Computed values

AMSET without the carriers' screening of phonons (r²SCAN's bands fitted to HSE06's, with spin-orbit coupling) predicts that indium aluminum phosphide (In3AlP4) (space group I-42m, no. 121) (temperature: 900, bands: hse06, carriers: holes, doping: 19) has an AMSET thermopower at 900 K for 10¹⁹ cm⁻³ hole doping of 502 μV/K, an AMSET power factor S²σ at optimal hole doping at 900 K of 47.7 μW/(cm K²), a maximum p-type power factor along the best axis at 900 K from AMSET of 47.9 μW/(cm K²), a p-type power factor anisotropy at 900 K (AMSET, best-axis peak over worst-axis value at the same doping) of 1.0 and a ZT_max (p-type, T = 900 K, κph assumed) of 1.69.
HSEsol predicts that yttrium silver oxide (YAgO2) (space group P6_3/mmc, no. 194) has a total (electronic + ionic) dielectric constant of 9.3.
r²SCAN+rVV10 predicts that cesium silver telluride (CsAgTe2) (space group C2/m, no. 12) has a magnetic moment per atom of 0.00 μB/atom.
r2SCAN predicts that ScCuIn2 (space group I4/mmm) has a B0 of 81 GPa.
r2SCAN predicts that Zn2GeSe4 (space group I-42m, no. 121) has a LTC in the direction of easiest heat flow at 300 K from the phonon Boltzmann equation at the r2SCAN level of 9.23 W/(m·K).
evGW0 gives strontium zinc oxide (SrZn2O3) (space group Immm, no. 71) a calculated electronic band gap of 3.65 eV.
r2SCAN predicts that Y3Sb2Te (space group I4/mmm, no. 139) has a B0 of 65 GPa.
r2SCAN predicts that the Mn-Fe compound Mn5Fe3 (space group Cmmm, no. 65) has a ρ_calc of 7.25 g/cm^3, an energy above the lowest-energy combination of other phases of 71 meV per atom, a cohesive energy Ec of 3.70 eV per atom and a Fermi-level density of states of 0.54 per eV per atom.
HSE06 predicts that tantalum oxide (Ta3O8) (space group Pmc2_1, no. 26) has a ΔEf of -2.69 eV per atom.
r²SCAN+rVV10 gives CsCl-type indium monotelluride(3 1 0) surface (remark: perhaps lowered by a distortion) a γ_surf of 0.24 J/m^2.
G0W0@r²SCAN, before the exciton predicts that calcium tin oxide (CaSn2O4) (space group Imma, no. 74) has a calculated G₀W₀ quasiparticle gap (excitonic effects neglected) of 3.00 eV.
r²SCAN+rVV10 gives Ba7In3O2 (space group I4/mmm) (wavelength: 555, thickness: 200) a b* color value (+ yellow, − blue) of 3, a chroma C* of 5, a total solar absorptance of a smooth, flat surface of 56 %, a daylight transmittance at a film thickness of 200 nm of 0.00 %, a width of the photon-energy interval showing hyperbolic behaviour of 0.00 eV and a variation of reflectance R with polarisation at 555 nm of 3 points.
HSE06+D3 predicts that mercury cadmium telluride (Hg2CdTe3) (space group Cc, no. 9) has a ΔEf of -0.28 eV per atom.
r2SCAN predicts that the Sr-Zn-Al compound Sr3ZnAl4 (space group Pmmn, no. 59) has a ρ_calc of 3.23 g/cm^3, an energy above the lowest-energy combination of other phases of 14 meV per atom, a cohesive energy Ec of 2.93 eV per atom and a Fermi-level density of states of 0.24 per eV per atom.
r2SCAN gives the Ca-Hg compound CaHg2 (space group P6/mmm, no. 191) a V/N of 25.2 Å³ per atom.
r2SCAN predicts that wolframite-type GaTaO4 (space group P2/c) has a LTC in the direction of easiest heat flow at 300 K from the phonon Boltzmann equation at the r2SCAN level of 11.76 W/(m·K).